{"formula": "1T-SnS2", "xc": "derived from a calculation of effective masses (r2SCAN on HSE06+D3's structure, without spin-orbit coupling)", "hole mass in the lightest direction within the layers in r2SCAN [mₑ]": 4.14, "ratio of the heaviest to the lightest hole mass within the layers in r2SCAN": 1.0}